Computed values

CaSnTe2 (space group P4/mmm) by r2SCAN+rVV10 -> calculated bandgap 0.6 eV
LiCaBiSe3 (space group Cm) by HSE06 hybrid DFT -> calculated bandgap 1.4 eV
TlIF4 (space group I4/mcm) by HSE06 hybrid DFT -> calculated bandgap 4.5 eV
PtGa2Se4 (space group P2/m) by r2SCAN+rVV10 -> calculated bandgap 0.0 eV
AcGaO3 (space group R-3c) by an optimally tuned hybrid with spin-orbit coupling -> calculated bandgap 5.4 eV
tin(II) sulfide (SnS) (space group P2_1/m) by HSE06 hybrid DFT -> calculated bandgap 0.6 eV; vs observed: SnS (orthorhombic, Pnma): band gap 1.1 eV (approximate)
Mg2Ga (space group Pnma) by r2SCAN meta-GGA -> calculated bandgap 0.0 eV
BeAsH (space group R3m) by GGA-PBE -> calculated bandgap 1.4 eV
lithium tetraiodozincate (Li2ZnI4) (space group I-42m) by G0W0 with spin-orbit coupling -> calculated bandgap 5.3 eV
thallium(I) selenite (Tl2SeO3) (space group P321) by HSE06 hybrid DFT -> calculated bandgap 3.2 eV
PbMn2O6 (space group P-31m) by r2SCAN+rVV10 -> calculated bandgap 1.0 eV
NaLi2AuS2 (space group Ibam) by HSE06 hybrid DFT -> calculated bandgap 3.4 eV
KLiBeH4 (space group P6_3) by HSE06 hybrid DFT -> calculated bandgap 6.4 eV
CaHgSn2O6 (space group Pmn2_1) by HSE06 with spin-orbit coupling -> calculated bandgap 2.4 eV
RbAl(SO3)(OH)2 (space group Ama2) by HSE06 hybrid DFT -> calculated bandgap 6.5 eV
K2SnBi2 (space group Ibam) by HSE06 hybrid DFT -> calculated bandgap 0.7 eV
RbTlI3Br (space group I4mm) by HSE06 hybrid DFT -> calculated bandgap 2.7 eV
NaCuSb2S4 (space group Pmn2_1) by r2SCAN+rVV10 -> calculated bandgap 0.8 eV
YPd2Be2 (space group P4/mmm) by GGA-PBEsol -> calculated bandgap 0.0 eV
LiCuSn4Te5 (space group I-4) by r2SCAN meta-GGA -> calculated bandgap 0.5 eV
Ac3Pt5 (space group P-62m) by r2SCAN meta-GGA -> calculated bandgap 0.0 eV
Li3Pd2Br7 (space group P-1), spin-restricted by r2SCAN+rVV10 -> calculated bandgap 0.5 eV
CdInAlTe4 (space group I-4) by r2SCAN+rVV10 -> calculated bandgap 1.3 eV
Ba9H4F14 (space group I4mm) by HSE06 hybrid DFT -> calculated bandgap 4.9 eV